Calculated properties

- Zr5N2 [No. 15]: r2SCAN crystallographic density Dx 6.62 g/cm3, E_compound − E_competing phases 17 meV/atom, atomization energy per atom 6.59 eV per atom, density of states at the Fermi level 0.57 per eV per atom
- Ba8Sr7MoO4(O2)14 [No. 1]: r2SCAN crystallographic density Dx 4.97 g/cm3, E_compound − E_competing phases 114 meV/atom, atomization energy per atom 4.68 eV per atom
- WS7F48 [No. 229]: r2SCAN+rVV10 crystallographic density Dx 2.77 g/cm3, E_compound − E_competing phases 19 meV/atom, atomization energy per atom 3.31 eV per atom
- Pt3Be2 [No. 164]: r2SCAN crystallographic density Dx 15.76 g/cm3, E_compound − E_competing phases 27 meV/atom, atomization energy per atom 5.59 eV per atom, density of states at the Fermi level 0.31 per eV per atom
- vysotskite (PdS) [No. 84]: r2SCAN crystallographic density Dx 6.61 g/cm3, E_compound − E_competing phases -128 meV/atom, atomization energy per atom 3.99 eV per atom; vs lab value: density = 6.7 g/cm³ (tetragonal, 298 K), cohesive energy = 3.8 eV per atom
- SmNiGa4 [Cmcm]: r2SCAN crystallographic density Dx 7.85 g/cm3, E_compound − E_competing phases 18 meV/atom, density of states at the Fermi level 0.31 per eV per atom
- ordered Hg0.5Cd0.25Zn0.25S [No. 121]: r2SCAN crystallographic density Dx 6.11 g/cm3, E_compound − E_competing phases 25 meV/atom, atomization energy per atom 2.44 eV per atom
- CaY2Te4 [No. 10]: r2SCAN crystallographic density Dx 4.95 g/cm3, E_compound − E_competing phases 11 meV/atom, atomization energy per atom 4.53 eV per atom
- Cd3Zn2Se4S [Imm2]: r2SCAN+rVV10 crystallographic density Dx 5.38 g/cm3, E_compound − E_competing phases 26 meV/atom, atomization energy per atom 2.89 eV per atom
- Pb8Ge7SiF48 [P-1]: PBE0 crystallographic density Dx 4.93 g/cm3, E_compound − E_competing phases -1 meV/atom
- Sr3MgIrO6 [No. 167]: r2SCAN crystallographic density Dx 6.41 g/cm3, E_compound − E_competing phases -6 meV/atom, atomization energy per atom 5.34 eV per atom
- RbNiAsO4 [No. 148]: r2SCAN+U crystallographic density Dx 4.35 g/cm3, E_compound − E_competing phases -41 meV/atom